Calculated properties

We ran DFT-r2SCAN on KBa2Nb3O9 (P-3m1) and found that its least plasma energy over polarisations is 3.73 eV, its ratio of the second-greatest to the greatest of the three principal plasma energies is 1, its share of sunlight that a flat surface absorbs is 46 %, its transmittance of daylight through a film 10 nm thick is 98 %, its plasmonic quality −ε1/ε2 at 633 nm is 0.00 and its reflectance at 633 nm is 19 %.